Computed values

When Cu₂P (Fm3̄m) is calculated with optB88-vdW, the density of states within about 0.2 eV of the Fermi level is 0.409 states/eV per atom and the mean Fermi velocity is 7.559 10⁵ m/s.
When CuSc4C2S (P-6m2) is calculated with PBEsol, the density of states within about 0.2 eV of the Fermi level is 0.469 states/eV per atom, the shear modulus (Hill average) is 57.16 GPa, the Young's modulus (Hill average) is 146.8 GPa, the elastic constant C11 is 213.1 GPa, the elastic constant C12 is 78.04 GPa and the elastic constant C13 is 63.96 GPa.
When CuO (P4₂/mmc) is calculated with vdW-DF3-opt2, the density of states within about 0.2 eV of the Fermi level is 0.558 states/eV per atom and the mean Fermi velocity is 2.948 10⁵ m/s.
When Ca₂Pd (I4/mmm) is calculated with HSE06 (remark: doubtful), the density of states within about 0.2 eV of the Fermi level is 0.439 states/eV per atom.
When NiAu2Sn2 (P-6m2) is calculated with HSE06, the density of states within about 0.2 eV of the Fermi level is 0.264 states/eV per atom.
When HfTa₂AlC₄ (Pmmm) is calculated with LDA, the density of states within about 0.2 eV of the Fermi level is 0.213 states/eV per atom.
When ScIr2Al3 (P6/mmm) is calculated with HSEsol, the density of states within about 0.2 eV of the Fermi level is 0.459 states/eV per atom.
When ZrRhAl₂ (Cmcm) is calculated with LDA (VWN), the density of states within about 0.2 eV of the Fermi level is 0.620 states/eV per atom.
We ran PBEsol on SrCaBr₂ (R3̄m) and found that its density of states within about 0.2 eV of the Fermi level is 0.613 states/eV per atom and its mean Fermi velocity is 3.365 10⁵ m/s.
When Pt₂NiGa (P4/mmm) (+4.5% shear deformation between [001] and [100]) is calculated with LDA (VWN), the density of states within about 0.2 eV of the Fermi level is 0.942 states/eV per atom, the mean Fermi velocity is 2.717 10⁵ m/s and the largest spin moment on one atom is 0.000 μB.
We ran LDA (VWN) on SrNi₂Si₂ (I4/mmm) ((001) biaxial strain, ε = -3.6%) and found that its density of states within about 0.2 eV of the Fermi level is 0.580 states/eV per atom.
We ran PBEsol on ZnNbF₆ (P312) ((0001) biaxial strain, ε = +0.8%) and found that its density of states within about 0.2 eV of the Fermi level is 1.560 states/eV per atom, its energy relative to the unstrained cell is 0.456 meV/atom and its mean in-plane stress, positive in tension is 0.495 GPa.
When Zr2Ir (I4/mcm) (+3% shear strain between [100] and [001]) is calculated with PBEsol, the density of states within about 0.2 eV of the Fermi level is 1.198 states/eV per atom, the energy relative to the unstrained cell is 1.863 meV/atom and the shear stress is 1.021 GPa.
When RhPtZnGa (Pmmm) is calculated with PBEsol, the density of states within about 0.2 eV of the Fermi level is 0.242 states/eV per atom, the shear modulus (Hill average) is 75.07 GPa, the Young's modulus (Hill average) is 200.9 GPa, the Drude plasma energy (mean over directions) is 4.986 eV, the resistivity times mean free path, ρλ (mean over directions) is 16.13 10⁻¹⁶ Ω m² and the Poisson's ratio (Hill average) is 0.338.
We ran vdW-DF2 on Nb3C (Cmcm) and found that its density of states within about 0.2 eV of the Fermi level is 0.513 states/eV per atom.
When YScAu₂Ga₂ (P3̄m1) is calculated with LDA, the density of states within about 0.2 eV of the Fermi level is 0.440 states/eV per atom.
When Rh₃In (I4/mmm) (constrained to the Pd₃In lattice) is calculated with PBEsol, the density of states within about 0.2 eV of the Fermi level is 1.136 states/eV per atom, the mean Fermi velocity is 1.739 10⁵ m/s, the Drude plasma energy (mean over directions) is 2.683 eV, the Drude plasma energy (in the basal plane) is 2.724 eV, the Drude plasma energy (along c) is 2.600 eV and the resistivity times mean free path, ρλ (mean over directions) is 19.79 10⁻¹⁶ Ω m².
We ran LDA on La₂AgSn (Fm3̄m) and found that its density of states within about 0.2 eV of the Fermi level is 1.076 states/eV per atom and its mean Fermi velocity is 2.099 10⁵ m/s.
When ZrAl₂Ga (P4/mmm) (constrained to the ZrZn₂Ga lattice) is calculated with optB86b-vdW, the density of states within about 0.2 eV of the Fermi level is 0.445 states/eV per atom and the mean Fermi velocity is 7.195 10⁵ m/s.
We ran PBEsol+SOC on VClBr₃ (Pmn2₁) (under 4 GPa) and found that its density of states within about 0.2 eV of the Fermi level is 0.817 states/eV per atom, its largest spin moment on one atom is 1.007 μB and its largest orbital moment on one atom, in size is 0.020 μB.
We ran WC on Hf₃Si₂ (P4/mbm) (+1% biaxial strain parallel to (001), zero out-of-plane strain) and found that its density of states within about 0.2 eV of the Fermi level is 0.735 states/eV per atom.
When ScCuZn₂ (Fm3̄m) is calculated with r2SCAN+SOC, the density of states within about 0.2 eV of the Fermi level is 0.350 states/eV per atom and the mean Fermi velocity is 5.876 10⁵ m/s.
When BaIn2Ga2 (I4/mmm) (at 4 GPa) is calculated with r2SCAN+SOC, the density of states within about 0.2 eV of the Fermi level is 0.196 states/eV per atom.
We ran r²SCAN on HfCu₄Al₃ (P4/mmm) (constrained to the HfIr₄Al₃ lattice) and found that its density of states within about 0.2 eV of the Fermi level is 0.289 states/eV per atom.
We ran optB88-vdW on Au₂Cu₃ (I4/mmm) (under 6 GPa) and found that its density of states within about 0.2 eV of the Fermi level is 0.283 states/eV per atom.
We ran LDA on SnGe (P-6m2) (-3% uniaxial strain along [0001]) and found that its density of states within about 0.2 eV of the Fermi level is 0.061 states/eV per atom, its energy relative to the unstrained cell is 9.585 meV/atom and its uniaxial stress, positive in tension is -3.664 GPa.
When MnP-type PtGe ((001) biaxial strain, ε = -3%) is calculated with r²SCAN, the density of states within about 0.2 eV of the Fermi level is 0.282 states/eV per atom, the energy relative to the unstrained cell is 23.14 meV/atom and the mean in-plane stress, positive in tension is -7.443 GPa.
We ran SG4 on LaTiC (Pmmn) and found that its density of states within about 0.2 eV of the Fermi level is 1.018 states/eV per atom.
When NiAs-type PdTe ((0001) biaxial strain, ε = +0.5%) is calculated with HSE06, the density of states within about 0.2 eV of the Fermi level is 0.395 states/eV per atom, the mean Fermi velocity is 6.848 10⁵ m/s, the energy relative to the unstrained cell is 0.611 meV/atom and the mean in-plane stress, positive in tension is 0.902 GPa.
We ran PBEsol on MnSi2 (P6422) and found that its density of states within about 0.2 eV of the Fermi level is 0.388 states/eV per atom, its spin polarisation near the Fermi level is 76.47 % and its largest spin moment on one atom is 1.063 μB.
We ran LDA+SOC on HfZrN2 (P63/mmc) and found that its density of states within about 0.2 eV of the Fermi level is 0.116 states/eV per atom.
We ran PBEsol on Co₂PtAl₃ (P4/mmm) and found that its density of states within about 0.2 eV of the Fermi level is 0.320 states/eV per atom, its shear modulus (Hill average) is 103.7 GPa, its Young's modulus (Hill average) is 264.8 GPa, its elastic constant C11 is 365.2 GPa, its elastic constant C12 is 81.97 GPa and its elastic constant C13 is 157.0 GPa.